First-principles data

Calculations on hydrogen interstitial defect in a-In-Mg-O, In/Mg = 5/1 (145-atom cell, configuration 1, Fermi energy at the conduction band edge, ½H2 reference) with HSE06 (relaxed in HSE06) (remark: a learned potential made the glass; not checked against measurements) yield a formation energy at the most stable site in charge state +1 of -1.40 eV, a minimum E_form over sites (q = -1, non-hydride structures omitted at q = -1) of 0.93 eV and a formation energy E_f at the most favorable site for OH with two neighboring trapped electrons at charge -1 of 0.18 eV.